{"formula": "In2Ga2STe3", "sg": "R3m", "case": "(11-20) surface, 4.1 Å film", "xc": "hybrid DFT (HSE06)", "computed band gap [eV]": 1.10}
{"formula": "Zn2SiGeP4", "sg": "I-4", "xc": "PBEsol+D3+SOC", "mean electron effective mass [electron masses]": 0.54}
{"formula": "Ca2NaKBr6", "sg": "R3", "xc": "DFT (r2SCAN)", "computed band gap [eV]": 5.30}
{"formula": "PdYGe2 (001)", "sg": "Cmcm", "case": "6.4-Å-thick slab", "xc": "hybrid DFT (HSE06)", "density of states within about 0.2 eV of the Fermi level [states/eV per atom]": 0.517}
{"formula": "MgKCl3", "sg": "P4/mbm", "case": "neutral chlorine vacancy (V_Cl) (2-fold site), vs. pure elements, 40 atoms/cell", "xc": "MACE-MPA-0+D3(BJ) (machine-learned potential)", "formation energy [eV]": 3.21}
{"formula": "Mg3CdZn2Te6", "sg": "Cm", "xc": "DD-r2SCANH", "computed band gap [eV]": 2.33}
{"formula": "Cu4Pd", "sg": "P4_2/m", "case": "lithium-on-copper substitution (Li_Cu) (site 2 of 4), sublattice concentration 1/32", "xc": "MS1", "remark": "doubtful: it includes the strain energy of another functional's geometry", "substitution energy [eV]": -0.53}
{"formula": "GaRbPH", "sg": "P3m1", "case": "cesium-on-rubidium substitution (Cs_Rb), sublattice concentration 1/9", "xc": "AM05", "remark": "doubtful: it includes the strain energy of another functional's geometry", "substitution energy [eV]": 0.08}
{"formula": "Ag2GeO3", "sg": "Cmc2_1", "xc": "MACE-MPA-0 (machine-learned potential)", "bulk modulus [GPa]": 60}
{"formula": "HfTaSi2C4", "sg": "P3m1", "case": "(11-20) surface, 8.1 Å film", "xc": "DFT (r2SCAN)", "surface energy [J/m²]": 1.72}
{"formula": "AcHO2", "sg": "P2_1", "xc": "SevenNet-l3i5 (machine-learned potential)", "remark": "doubtful; without LO-TO splitting", "highest zone-center phonon frequency [cm⁻¹]": 3646}
{"formula": "ordered Al0.5In0.5Se", "sg": "Cm", "xc": "rev-vdW-DF2", "bulk modulus [GPa]": 27}
{"formula": "Fe2NiAs", "sg": "I4/mmm", "xc": "BLYP", "density of states within about 0.2 eV of the Fermi level [states/eV per atom]": 0.719, "mean Fermi velocity [10⁵ m/s]": 2.943, "spin polarisation near the Fermi level [%]": -14.12, "largest spin moment on one atom [μB]": 2.468}
{"formula": "Zn4RuSc2 (100)", "sg": "P4/nmm", "case": "6.7-Å-thick slab", "xc": "DFT (PBEsol)", "surface energy [J/m²]": 1.61}
{"formula": "In2Mg3Ba3Ge", "sg": "P-62m", "xc": "PET-MAD-S 1.6 (machine-learned potential)", "volume [Å³ per atom]": 32.4}
{"formula": "Ga2InCa5", "sg": "Fmmm", "case": "neutral interstitial indium (In_i), periodic cell with 32 atoms", "xc": "DFT (LDA)", "density of states within about 0.4 eV of the Fermi level [states/eV per atom]": 0.759}
{"formula": "ReMo3S6Se2", "sg": "Pmm2", "case": "neutral molybdenum vacancy (V_Mo) (next to 2 S and 4 Se), vs. pure elements, 24 atoms/cell", "xc": "DFT (r2SCAN)", "remark": "doubtful: it includes the strain energy of another functional's geometry", "formation energy [eV]": 5.68}
{"formula": "Ni3Cs2S4 (110)", "sg": "Fmmm", "case": "5.0-Å-thick slab", "xc": "hybrid DFT (HSE06)", "net magnetic moment [μB per atom]": 0.22}
{"formula": "Pd2Ta3", "sg": "I4/mmm", "xc": "DFT (r2SCAN)", "lattice constant a [Å]": 3.280, "lattice constant c [Å]": 15.58, "density [g/cm³]": 14.98, "mean distance to the nearest neighbour [Å]": 2.746, "mean distance from Pd to its 14 nearest neighbours [Å]": 2.958}
{"formula": "Mg2Zn4In3GaO12", "sg": "Pm", "xc": "DFT (LDA)", "computed band gap [eV]": 0.91}
{"formula": "NbAu2", "sg": "P6/mmm", "case": "Ni substituting for Au, 1 in 18", "xc": "hybrid DFT (HSE06)", "density of states within about 0.4 eV of the Fermi level [states/eV per atom]": 0.249}
{"formula": "Ga2Pd4LaCa", "case": "(11-20)-oriented film, ~9 Å thick, outermost Ca replaced by Sr", "xc": "DFT (PBEsol)", "density of states within about 0.2 eV of the Fermi level [states/eV per atom]": 0.577}
{"formula": "NaHF2", "sg": "Pnnm", "case": "(001) surface, 8.6 Å film", "xc": "GW (G0W0@r2SCAN)", "remark": "doubtful", "computed band gap [eV]": 11.75}
{"formula": "ordered Ta2W0.5Mo0.5", "sg": "P4/mmm", "xc": "PBEsol+DMFT", "largest lasting moment of a d shell in the paramagnet [μB]": 0.091, "largest instantaneous moment of a d shell [μB]": 1.711, "mass enhancement of the quasiparticles": 1.020}